Computed values

We ran DD-RSH-CAM on silver incorporated on the hafnium sublattice in ordered Hf0.5Zr0.5O2 (P2_1) (an ordered alloy) and found that its upper limit of the stable charge-state range is 1 e and its minimum stable charge q_min is -3 e.
We ran r²SCAN on heavily Ca-doped ZnO (P6₃mc) at a doping level of 5.9×10²⁰ cm⁻³ (1.39% of Zn replaced) (periodic array of neutral dopants, at the undoped r2SCAN lattice, site symmetry 3m) (remark: not checked against measurements) and found that its average distance from Ca to its nearest neighbors is 2.195 Å, its d_min(Ca–NN) is 2.188 Å, its max. Ca NN distance is 2.217 Å, its Ca offset from the regular lattice position is 0.06 Å and its average bond length of the replaced host atom before doping is 1.973 Å.
When the recoil ejection of Ru from the surface of clean (10-10) surface of ruthenium (kick 25° from the outward normal at a random open azimuth to the Ru atom, which has 8 Ru-Ru bonds to the surface and is outermost, 0.92 nm² cell at 0 K) is calculated with r2SCAN molecular dynamics (remark: not checked against measurements; r2SCAN probably overstates the slab's magnetism), the estimated kinetic energy remaining in the outward motion of Ru once free of the surface, given a recoil of 11.24 eV is 0.44 eV and the estimated kinetic energy remaining in the outward motion of Ru once free of the surface, given a recoil of 12.2 eV is 1.44 eV.
We ran r²SCAN on cubic SrTiO3 (Pm-3m) with Si at 3.7% of the Ti positions and a dopant density of 6.2 × 10²⁰ /cm³ (periodic array of neutral dopants, at the undoped r2SCAN lattice, no spin-orbit coupling) (remark: not checked against measurements) and found that its rms electron–defect scattering matrix element of the dopant multiplied by supercell volume Ω, for q = 0.54 Å⁻¹ at 0.04 eV from the conduction band edge is 31 eV Å³.